compound, system, method, remark, C_Q(¹⁷O) [MHz]
"a-InGaZnO₄ (low density, 5.24 g/cc)", "O atom (bonded to 2 In and 1 Zn at 2.03 to 2.17 Å), quenched structure 2, no defects", r2SCAN with semicore states, such values missed their lab check; a learned potential made the glass, 4.14